Calculations on interstitial H near the interface of pseudomorphic Si on Si0.75Ge0.25(001) (6.8 Å from interface 1 into the Si, q = +1: bonded to 2 Si, q = -1: bonded to 1 Si) with r2SCAN meta-GGA (remark: one site in one model; its depth differs with its charge; the same calculation in HSE06 missed its lab check) yield a thermodynamic charge transition level ε(+1/-1) referenced to the Si₀.₇₅Ge₀.₂₅ valence band maximum of 0.37 eV.

With r2SCAN meta-GGA, we obtain for near-interface V_Ge in a SiO₂/Si₀.₇₅Ge₀.₂₅(110) stack (Si₀.₇₅Ge₀.₂₅ strained to the Si lattice) (4.8 Å into Si₀.₇₅Ge₀.₂₅ from interface 1, local environment 1 Ge + 3 Si) (remark: one site in one model; the carrier is trapped on other atoms nearby; the same calculation in HSE06 missed its lab check) a thermodynamic charge transition level ε(-1/-2) referenced to the Si₀.₇₅Ge₀.₂₅ valence band maximum of 0.40 eV.